First-principles data

* NbMoS3 (space group P21/m, No. 11): PBE electronic density of states near the Fermi level (within about 0.2 eV) 0.366 states/eV per atom
* TiMoSi4 (space group F222, No. 22): WC electronic density of states near the Fermi level (within about 0.2 eV) 0.363 states/eV per atom
* awaruite (Ni3Fe), on the lattice of Ni3Al: revPBE electronic density of states near the Fermi level (within about 0.2 eV) 0.733 states/eV per atom, mean magnitude of the group velocity on the Fermi surface 3.035 10⁵ m/s, spin polarization near E_F -58.02 %, maximum local spin moment 2.919 μ_B [measured: unstrained Fe0.25Ni0.75 (Pm-3m): ordered moment = 3.1 μB (single crystal, for Fe, 300 K, atomically ordered, neutron scattering)]
* Hf2TiNiSi4 (space group Pm): WC electronic density of states near the Fermi level (within about 0.2 eV) 0.516 states/eV per atom